Computed values

Experiment gives unstrained BeTe (F-43m) a refractive index of 2.65 (at 589 nm). wurtzite BeTe (+2.4% biaxial strain in the (0001) plane, other dimensions held) was studied in HSE06+BSE, where its refractive index at 589 nm with excitons equals 2.957.
Ca₂SnO₄ (Pbam, #55) was studied in HSE06+BSE, where its refractive index at 589 nm with excitons equals 2.028.
Within HSE06+BSE, BiAlO₃ (P4mm, #99) (at 20 GPa) is found to have a refractive index at 589 nm with excitons of 2.676.
Within HSE06+BSE, Ba2ZrPbO6 (Fm-3m) (-0.5% uniaxial strain along [111]) is found to have a refractive index at 589 nm with excitons of 2.224.
Hf₂GeSiO₈ (Cmm2, #35) (on the lattice of Hf2SnSiO8) was studied in HSE06+BSE, where its refractive index at 589 nm with excitons equals 2.073.
CaInI3 (Cmcm) was studied in G0W0+BSE, where its refractive index at 589 nm with excitons equals 2.348.
Bi2ScAlO6 (R3) (+1.5% biaxial strain in the (0001) plane) was studied in HSE06+BSE, where its refractive index at 589 nm with excitons equals 2.565.
Within HSE06+BSE, KPN₂ (Fd3̄m, #227) is found to have a refractive index at 589 nm with excitons of 2.060.
GaAlN₂ (P3m1, #156) was studied in HSE06+BSE, where its refractive index at 589 nm with excitons equals 2.329.
GaAl₃N₄ (R3̄m, #166) was studied in HSE06+BSE, where its refractive index at 589 nm with excitons equals 2.366.
Within HSE06+BSE, MgLu₂SiO₆ (R3̄, #148) is found to have a refractive index at 589 nm with excitons of 2.019.
Within G0W0+BSE, CdLa2SiO6 (R-3) is found to have a refractive index at 589 nm with excitons of 2.148.
Ca₂ThS₄ (Cmmm, #65) (-1.5% uniaxial strain along [001]) was studied in HSE06+BSE, where its refractive index at 589 nm with excitons equals 2.440.
Within HSE06+BSE, AlB2N3 (Cm) (+2% biaxial strain in the (001) plane, other dimensions held) is found to have a refractive index at 589 nm with excitons of 2.336.
GeSi₄C₅ (I4̄, #82) was studied in HSE06+BSE, where its refractive index at 589 nm with excitons equals 2.716.
SnSiO₄ (Cmmm, #65) (+3% biaxial strain in the (010) plane) was studied in HSE06+BSE, where its refractive index at 589 nm with excitons equals 2.033.
Within HSE06+BSE, SrPdH₆ (R3̄m, #166) is found to have a refractive index at 589 nm with excitons of 2.691.
Sr₂CdO₃ (P3̄m1, #164) was studied in HSE06+BSE, where its refractive index at 589 nm with excitons equals 2.179.
Zn₂HfO₄ (C2/m, #12) (-0.5% biaxial strain in the (010) plane) was studied in HSE06+BSE, where its refractive index at 589 nm with excitons equals 2.048.
Li₄OBr₂ (I4/mmm, #139) (+1.5% uniaxial strain along [110]) was studied in HSE06+BSE, where its refractive index at 589 nm with excitons equals 2.020.
Sc₅YO₉ (P3m1, #156) was studied in HSE06+BSE, where its refractive index at 589 nm with excitons equals 2.211.
Within G0W0+BSE, LaGaIn2O6 (R-3) is found to have a refractive index at 589 nm with excitons of 2.035.
Sr₂ZnSe₂F₂ (P4̄m2, #115) (on the lattice of Sr2ZnTe2F2) was studied in G0W0+BSE, where its refractive index at 589 nm with excitons equals 2.362.
Ca₂SSe (R3̄m, #166) (+0.75% uniaxial strain along [0001]) was studied in HSE06+BSE, where its refractive index at 589 nm with excitons equals 2.490.